Simulation summary

compound & space group & case & theory & result \\
\hline
In$_2$AuAg$_2$Co & P$\bar{4}$m2, No. 115 & - & DFT-r2SCAN & density ρ 10.50 g/cc; ⟨d$_{NN}$⟩ 2.779 Å; cell parameter a 4.065 Å; lattice parameter c 6.715 Å; ⟨d$_{NN}$⟩ (Ag site, 9-fold coordination) 2.868 Å \\
C2H9N4Te4P & Cc & at 2.5 GPa & PBEsol+D3 & calculated E$_g$^dir 1.152 eV \\